Calculated properties

Formula, Space group, Method, Remark, Surface energy [J/m2]
trigonal Mg2LiSbP (01-11), P3m1, r2SCAN+rVV10, perhaps lowered by a distortion, 0.35
tetragonal Cd2SbI (101), I-42d, r2SCAN+rVV10, -, 0.31